DFT results

At the LAK on r2SCAN geometries level, a Ga atom (neighbours O at 1.86, 1.90 and 1.90 Å; H at 1.55 Å; nearest metal Ga at 2.77 Å; 1.55 Å from the defect) at interstitial H (charge -1; as H on metal; nearest metals Ga at 1.5 Å, Zn at 2.4 Å, Ga at 2.5 Å, Ga at 2.9 Å and Ga at 3.3 Å) in amorphous oxide of Ga and Zn in the atomic ratio 2:1 (remark: such values missed their lab check; a learned potential made the glass; usually not the lowest form at this charge) shows a quadrupole coupling C_Q of ⁷¹Ga of -26.8 MHz and a field-gradient asymmetry η of 0.41.